| Formula | System | Method | NQCC of ¹¹⁵In [MHz] | Voronoi atomic spin population ρ [electrons] |
|---|---|---|---|---|
| bixbyite In2O3 | substitutional Ru on the In site, charge +1, spin 1, on the In site with 6 O at a mean 2.18 Å, about Ci symmetry, nucleus: In with 6 O at 2.13 to 2.25 Å, 3.35 Å from the atom with the most spin, mean of 2 alike | r2SCAN on HSE06 geometries | 132 | -0.001 |